Computed values

Within r²SCAN+rVV10, CaCsSb in P6$_{3}$/mmc, #194 is found to have a principal EFG component V$_{zz}$ at Ca of 6.63 10²¹ V/m², a Ca quadrupolar asymmetry parameter η$_{Q}$ of 0.00, a highest ⁴³Ca zero-field quadrupole resonance frequency of 1.40 MHz and a magnitude of the ⁴³Ca quadrupole coupling constant (QCC) of 6.54 MHz.